PET-OMat-S (machine-learned potential) predicts that the (100) surface of BaScSi (P4/nmm) (4.8 Å film) has a surface energy of 0.5 J/m^2. GGA-PBEsol predicts that a phosphorus-on-sulfur substitution in Pu2O2S (P-3m1, #164) (1 out of 6) has a calculated gap between the highest occupied and lowest unoccupied levels of 0.000 eV. PET-MAD-S 1.6 (machine-learned potential) gives a neutral native tin interstitial in Ca2SnSe4 (Cmmm, #65) (28-atom host supercell, chemical potentials taken from the elemental phases) a formation enthalpy of -0.3 eV. GGA-PBEsol predicts that a zinc-on-thallium substitution in Tl2CrFeF6 (I4/mmm, #139) (1 out of 6) has an energy of substitution of 1.6 eV. r²SCAN predicts that Cd3Hg2Te5 (Imm2, #44) has a m_e* of 0.04 m_0. GGA-PBEsol predicts that Fe4CoGa (P4/mmm, #123) has a lowest optical-branch frequency at the BZ center (negative for an imaginary mode) of 132.6 cm⁻¹. r²SCAN gives Nb3VGa2C2 (P3m1, #156) a DOS near E_F (about ±0.2 eV) of 0.469 states/eV per atom. r2SCAN+SOC predicts that Sr3ZrAl2O9 (P-3m1, #164) has a DOS near E_F (about ±0.4 eV) of 0.541 states/eV per atom. r2SCAN+SOC predicts that a sodium-on-tantalum substitution in Ta2GaC MAX phase (1 out of 16) has a DOS near E_F (about ±0.4 eV) of 0.310 states/eV per atom. rVV10 gives a phosphorus-on-oxygen substitution (site 2 of 4) in SrBi2O4 (C2/m, #12) (1 out of 16) an energy of substitution of 4.8 eV. PET-OMat-S (machine-learned potential) predicts that the (10-11) Sc2Se surface (P63/mmc, #194) (film thickness 8.9 Å) has a surface energy of 0.9 J/m^2. PET-MAD-S 1.6 (machine-learned potential) gives CsBr2 (I4/mmm, #139) an average volume per atom of 45 Å³ per atom. r2SCAN+D3(BJ) gives Ge substituting for In (site 3 of 3) in In3Se2S (C2/m) (1 in 18) a lattice parameter a of 11.73 Å, a b-axis lattice constant of 4.043 Å, a length of lattice vector c of 13.69 Å, a ⟨d⟩ from the doped site to its 4 NNs of 2.612 Å and a ΔV_atom/V_atom of -2.117 %. HISS predicts that the (010) surface of Ag2AlTe3 (Cc) (13.3 Å film) has a calculated band gap of 0.0 eV. GGA-PBEsol gives Ta2WSn (Ama2, #40) a DOS near E_F (about ±0.4 eV) of 0.526 states/eV per atom and a ΔH_mix relative to W3Sn (Pm-3n) and Ta3Sn (Pm-3n) of -76.93 meV atom⁻¹. rev-vdW-DF2 predicts that AlSiSe (C2/m, #12) has a G_VRH of 22.53 GPa, a Young's modulus (Voigt–Reuss–Hill average) of 56.51 GPa and a VRH Poisson's ratio of 0.254. PET-OMat-S (machine-learned potential) predicts that a tin-on-platinum substitution (next to 6 Te) in Pt2Te3 (R-3m, #166) (1 out of 16) has an energy of substitution of 1.1 eV. GW (G0W0 from r2SCAN) gives CdZrF6 (Fm-3m, #225) a calculated band gap of 9.6 eV. BEEF-vdW gives Au4CuGa2 (Pbam) a DOS near E_F (about ±0.4 eV) of 0.297 states/eV per atom. r²SCAN predicts that a (010) thin film of Hf4O (thickness ~14 Å, Ti replacing the outermost Hf atoms) has a calculated band gap of 0.0 eV. BEEF-vdW predicts that the (110) Ag7Cu3 surface (P4/mmm, #123) (film thickness 8.1 Å) has a calculated band gap of 0.0 eV. HSE gives the neutral zinc vacancy in ZnCrPO5 (P-1, #2) (32-atom host supercell, chemical potentials taken from the elemental phases) (remark: doubtful: it includes the strain energy of another functional's geometry) a formation enthalpy of 4.4 eV. vdW-DF-cx gives K2Li2SnTe4 (Fmm2) a calculated smallest direct gap of 1.158 eV. rev-vdW-DF2 predicts that the (110) surface of HfTi2Se (Cmcm) (9.9 Å film) has an electron work function of 3.5 eV.